1. solid C9H20BN (SMILES [BH3-][N+]12CCCCC1CCCC2), molecular crystal, space group Pnma, 4 formula units per primitive cell: r2SCAN-D4//rev-vdW-DF2 (remark: the same calculation in rev-vdW-DF2 missed its lab check on differences between like compounds; melting and decomposition are ignored) log10 of the vapor pressure in Pa at 25 °C 0.6, log10 of the vapor pressure in Pa at 50 °C 1.8, log10 of the vapor pressure in Pa at 100 °C 3.5, log10 of the vapor pressure in Pa at 150 °C 4.9, temperature at which the vapour pressure of the solid reaches 1 Torr 332 K
2. amorphous In-Zn mixed oxide with a molar In-to-Zn ratio of 1:5, O atom (bonded to 4 Zn; 2.90 Å from the defect) at an O vacancy (charge 0; the missing O was bonded to 1 In and 3 Zn; nearest metals Zn at 1.7 Å, Zn at 1.9 Å, Zn at 2.0 Å, In at 2.6 Å and Zn at 3.1 Å): DFT-r2SCAN (remark: not checked against measurements; a learned potential made the glass; it may ionize in a larger cell; with the core hole its sign may differ) ΔE_B(O 1s, initial state) with respect to the pristine-film O average 0.16 eV, ΔE_B(O 1s, initial state) with respect to the same site in the defect-free cell 0.07 eV
3. amorphous Ga-Zn mixed oxide with a molar Ga-to-Zn ratio of 1:2, Ga atom (bonded to 4 O; 3.92 Å from the defect) at an O vacancy with one H 3.9 Å away (charge -1; as H on metal; the missing O was bonded to 4 Zn; the metals nearest to the vacant site are Zn at 1.6 Å, Zn at 1.8 Å, Zn at 1.9 Å, Zn at 2.1 Å and Zn at 2.9 Å): HSE06 on r2SCAN geometries (remark: such values missed their lab check; a learned potential made the glass; it may ionize in a larger cell; metals trap two of the electrons, and in HSE06 such forms are almost never as stable as charge +1) nuclear quadrupole coupling constant C_Q of ⁷¹Ga 18.0 MHz
4. Si0.5Ge0.5(100), with OH on each dimer's Si and H on its Ge, on alternate sides of the row, recoil ejection of H from the surface, kick along the outward normal to the H atom, which has 1 H-Ge bond to the surface and lies 0.64 Å below the highest atom, 1.22 nm² cell at 0 K: DFT-r2SCAN (remark: not checked against measurements) unrelaxed binding energy of H (cost of removal as a neutral atom, all atoms fixed) 3.15 eV
5. Hf0.5Zr0.5O2:Tm (12.5 cat%) in the monoclinic P21/c phase with compensating V_O on 3.12% of sites, stress-free, one quasi-random Hf14Zr14Tm4O62 cell: DFT (LDA) (remark: not checked against measurements) shortest cell edge in the pseudocubic setting 5.112 Å, intermediate pseudocubic lattice parameter 5.164 Å, length of the longest pseudocubic cell edge 5.258 Å
6. fluorinated m-HfO2(001) (7.6 bridging F nm⁻²), further modified with 5.7 nm⁻² of O each replaced by 2 F, recoil ejection of HfF from the surface, kick along the outward normal to the group HfF as a whole, which has 2 Hf-O and 5 Hf-F bonds to the surface and whose Hf lies 1.61 Å below the highest atom, 1.06 nm² cell at 0 K: r2SCAN molecular dynamics (remark: not checked against measurements) estimated asymptotic outward kinetic energy of HfF4 for an initial recoil energy of 7.906 eV 0.79 eV, estimated asymptotic outward kinetic energy of HfF4 for an initial recoil energy of 8.428 eV 1.68 eV, estimated asymptotic outward kinetic energy of HfF4 for an initial recoil energy of 10.88 eV 4.69 eV, estimated asymptotic outward kinetic energy of HfF4 for an initial recoil energy of 18.13 eV 10.89 eV, estimated asymptotic outward kinetic energy of HfF4 for an initial recoil energy of 30.21 eV 20.39 eV
7. initially clean (10-10) surface of GaN after 4.1 N per nm² have each been replaced by 3 Br, reaction N(surface) + 3 HBr(g) → 3 Br(surface) + NH3(g), 0.99 nm² cell: r2SCAN+rVV10 (remark: not checked against measurements; a rebuilt layer, which a real surface needn't reach) avg. reaction energy, zero to current coverage -3.60 eV, mean differential reaction energy over the coverage step from 3.0 per nm² to this coverage -2.37 eV
8. Ni occupying the Cu site at the (211) twin boundary in θ-CuAl2, 2.71 solute atoms per nm²: PBEsol + Landauer transport (remark: the same calculation in r2SCAN missed its lab check on pure metals' clean boundaries; may include another fault beside the boundary; may not be converged) excess specific resistance relative to the clean boundary 0.025 fΩ m², AR 0.891 fΩ m², average reflection probability R 46.8 %, ballistic Landauer conductance per unit area 0.5252 ×10¹⁵ S/m²
9. pre-reactive complex in the gas-phase insertion reaction of TaI5 with SiHCl to give Ta(SiHClI)I4, singlet: PBE0-D3(BJ)//ωB97X-D3(BJ) (remark: not checked against measurements) enthalpy relative to the separated reactants at 298 K -132.9 kJ/mol
10. the reaction Hf(CH3O)(MeCp)2(CH3)* + H* → Hf(CH3O)(MeCp)(CH3)* + MeCpH* on Si-terminated HfSi(210) (axes b < c < a), MeCpH: 1-methylcyclopentadiene: r2SCAN+rVV10//rev-vdW-DF2 (remark: this method puts whole depositions too far uphill) energy of reaction with all species adsorbed separately -0.51 eV
11. interstitial H in amorphous In2O3 (in cells of 150 atoms), charge -1, with H bonded to In at 1.81 Å, In at 2.03 Å, and 2.27 Å from the nearest O: DFT-r2SCAN (remark: a learned potential made the glass; this method's wavenumbers just missed their lab check) highest-frequency H vibrational mode (harmonic) 1519 cm-1, q_Bader(H) -0.45 e
12. w-AlN, N self-interstitial neighboring Hf on the Al site, charge 0, Cs symmetry, local vibrational mode: the only one: RPBE at r2SCAN's lattice harmonic vibrational frequency 1088 cm-1
13. amorphous In-Ga-Zn-O (In:Ga:Zn = 1:1:2), H atom (neighbours Ga at 1.66 Å (which has 4 O), Zn at 1.78 Å (4 O); nearest O at 2.37 and 2.40 Å) at interstitial H (charge -1; as H on metal; nearest metals Ga at 1.7 Å, Zn at 1.8 Å, Zn at 2.3 Å, Ga at 2.4 Å and Ga at 3.5 Å): LAK on r2SCAN geometries (remark: such values missed their lab check, which had only other elements; a learned potential made the glass; usually not the lowest form at this charge) electric quadrupole coupling constant C_Q of the ²H nucleus 0.048 MHz, asymmetry parameter of the nuclear quadrupole interaction 0.23
14. Si2N2O [Cmc21], Fe on the Si site, net spin 3 μB at charge +1 and 4 μB at charge 0: HISS (remark: the spin is unsure; such values missed their lab check) Franck–Condon relaxation energy in charge state +1 after a vertical transition from charge state 0 0.86 eV, Huang–Rhys factor for lattice relaxation after the charge-state change 0 → +1, evaluated in charge state +1 12, effective phonon energy ħΩ in charge state +1, along the +1/0 configuration coordinate 63 meV, Franck–Condon relaxation energy in charge state 0 after a vertical transition from charge state +1 0.97 eV, Huang–Rhys factor for lattice relaxation after the charge-state change +1 → 0, evaluated in charge state 0 12, effective phonon energy ħΩ in charge state 0, along the +1/0 configuration coordinate 70 meV
15. α-cristobalite SiO2(101) with 4.9 single silanols per nm², Ru atom (in C5H5O3Ru; bonded to 3 C, and to 2 O of the surface) of the adsorbed product of the step O-Ru(C5H5)* + O3 → O-Ru(C5H5O3)* (earlier: RuCp2 binds at O-H and loses Cp as CpH), coverage 0.61 per nm²: PBEsol ΔSCF on r2SCAN+rVV10 geometries (remark: its lab check passed, but had no case like this; its calibration, in a metal, may not carry over; the product may have lower forms; about the mean of a spin-split line; less sure for a transition metal in a compound) Ru 3d5/2 binding energy (referenced to the vacuum level of the adsorbate-free surface, calibrated to one measured line) 286.56 eV
16. clean W(110), N atom (in C2H6N; bonded to 2 C, and to 2 W of the surface; one of 2 alike) of the adsorbed product of the step Ti(NMe2)3* → Ti(NMe2)2* + NMe2* (earlier: Ti(NMe2)4 dissociates at its bond to NMe2), coverage 0.88 per nm²: RPBE ΔSCF on r2SCAN+rVV10 geometries (remark: its lab check passed, but had no case like this; the product may have lower forms) N 1s binding energy (referenced to the Fermi level, calibrated to one measured line) 398.62 eV
17. zinc-blende InP [F-43m], O on P's site next to interstitial H, charge +1, spin 1/2, about C3v symmetry, nucleus: P with 4 In at 2.55 to 2.59 Å, 4.11 Å from the atom with the most spin, mean of 6 alike: DFT-HSE06 (remark: this charge is never the stable one; the isotropic part lacks core polarization) ³¹P HFC A_xx (principal value of smallest magnitude) 0.06 MHz, intermediate-magnitude principal value of the ³¹P hyperfine tensor -0.06 MHz, ³¹P principal hyperfine coupling constant (largest in magnitude) 8.70 MHz
18. tetragonal (P42/nmc) HfO2 co-doped with 3.12 at.% Ba and 6.25 at.% Ta (cation basis), stress-free, one quasi-random Hf29Ta2BaO64 cell: DFT-PBEsol (remark: not checked against measurements; the tetragonal cell is distorted, and is tetragonal only on average) tr(ε_∞)/3 5.24
19. A-type La2O3, K on the La site: DFT-r2SCAN (remark: this charge state isn't settled) d_NN(K–O) at q = +1 2.49 Å, distance of the K atom from the lattice site, charge +1 0.55 Å
20. amorphous In-Ga-Zn-O (In:Ga:Zn = 1:3:6), O atom (bonded to 1 Ga and 3 Zn; 3.22 Å from the defect) at an O vacancy (charge +2; the missing O was bonded to 1 Ga and 3 Zn; nearest metals Zn at 2.0 Å, Zn at 2.0 Å, Ga at 2.2 Å, Zn at 2.8 Å and Ga at 3.0 Å): DFT-r2SCAN (remark: such values missed their lab check; a learned potential made the glass; includes a lasting rearrangement of the glass) C_Q (e²qQ/h) of ¹⁷O 6.00 MHz, asymmetry parameter of the nuclear quadrupole interaction 0.66
21. amorphous In-Ga mixed oxide with a molar In-to-Ga ratio of 1:2, O atom (neighbours Ga at 1.87 Å (which has 4 O), In at 2.06 Å (7 O), In at 2.18 Å (6 O); 3.84 Å from the defect) at an O vacancy (charge 0; the missing O was bonded to 1 In and 2 Ga; nearest metals Ga at 1.5 Å, In at 1.5 Å, Ga at 2.5 Å, Ga at 3.3 Å and In at 3.4 Å): DFT-r2SCAN (remark: such values missed their lab check; a learned potential made the glass) C_Q (e²qQ/h) of ¹⁷O 3.18 MHz, asymmetry parameter of the nuclear quadrupole interaction 0.60
22. gamma-InSe, Li interstitial: DD-RSH-CAM + a hydrogenic model with r2SCAN's band mass (remark: a lower state may be missing; this method missed its lab check) donor level (+/0) above E_v 1.43 eV, donor level (+/0) below E_c 0.02 eV
23. clean monoclinic ZrO2(-111) slab, O atom (in C9H21O3Ti; bonded to C and Ti, and to Zr of the surface; one of 2 alike) of reacted Ti(OiPr)4 (split into C9H21O3Ti (on O and Zr) and C3H7O (on Zr)), coverage 0.56 per nm²: r2SCAN+rVV10 (remark: other products may be lower) bond distance R(O–C) 1.45 Å, bond distance R(O–Ti) 1.88 Å, r(O_ads–Zr_surf) 2.28 Å, z coordinate relative to the highest non-hydrogen atom of the slab without adsorbate 1.1 Å
24. Si0.75Ge0.25(001)/SiO2 interface with Si0.75Ge0.25 pseudomorphically strained to Si, Si dangling bond (backed by two Si and one Ge, a centre of the Pb family) with added S near the interface, 0.9 Å into the Si0.75Ge0.25 from interface 1: DFT-HSE06 (remark: one site in one model) M_tot (spin) for charge state -1 0.00 Bohr magnetons, shortest bond length of the S atom, to Si, charge state -1 2.015 Å, IAO atomic charge of S for the defect in charge state -1 -0.65 e